First-principles data

Compound & Case & Functional & Remark & Base-10 logarithm of the equilibrium fractional coverage of the intact adsorbate at 250 °C, without reactions \\
\hline
amorphous Si3N4 surface with 4.3 NH2 nm⁻² and 4.3 NH nm⁻² & H2 adsorbed on a full inhibitor layer of benzenethiol (bound by PhSH + NH2* → C6H5S* + NH3; 3.4 per nm²), supercell area 1.16 nm², p_gas = 10 Pa & transition-state theory on r²SCAN+rVV10 & this method missed its lab check on layers' densities and losses; one patch of a glass that a learned potential made; the slab has a lower form & -7.7 \\
a-SiO2 with an OH site density of 4.1 sites/nm² & (ethylcyclopentadienyl)(pyrrolyl)ruthenium adsorbed, supercell area 1.45 nm², p_gas = 10 Pa & transition-state theory on rev-vdW-DF2//r²SCAN+rVV10 & not checked against measurements; one patch of a glass that a learned potential made; the slab has a lower form & -1.6 \\